First-principles data

clean α-Al2O3(0001), C atom (bonded to 3 H and N; C-N 1.49 Å; one of 2 alike) of intact adsorbed Ta(NMe2)5, at a coverage of 0.73/nm² | PBEsol ΔSCF on r2SCAN+rVV10 geometries (remark: not checked against measurements; partly dissociated, with a bond stretched by over 18%; at best metastable, as a reacted form is lower) | C 1s BE shift, ref. C bonded to 3 H and N in gaseous Ta(NMe2)5: -0.30 eV
SiO2(101) (α-cristobalite, single SiOH: 4.9 nm⁻²), C atom (in C12H31GaN3; bonded to 3 H and C; C-C 1.53 Å; one of 5 alike) of reacted Ga(NEt2)3 (turned into C12H31GaN3 (with H from the slab, on O)), at a coverage of 0.61/nm² | PBEsol ΔSCF on r2SCAN+rVV10 geometries (remark: not checked against measurements; other products may be lower) | core-level C 1s binding-energy shift (relative to C bonded to 3 H and C in gaseous Ga(NEt2)3): 0.22 eV
pristine β-Si3N4(0001), C atom (bonded to 3 F and C; one of 2 alike) of intact adsorbed hexafluoroacetylacetone (enol), at a coverage of 0.67/nm² | r2SCAN ΔSCF on r2SCAN+rVV10 geometries (remark: not checked against measurements; the surface is metastable, as it has a lower form; at best metastable, as a reacted form is lower) | C 1s core-level shift relative to C bonded to 3 F and C in gas-phase Hhfac, averaged over 2 such atoms: -1.33 eV | initial-state part of the C 1s shift (relative to C bonded to 3 F and C in gaseous Hhfac, a mean over 2 such atoms): -0.09 eV | final-state (screening) part of the C 1s shift (relative to C bonded to 3 F and C in gaseous Hhfac, a mean over 2 such atoms): -1.24 eV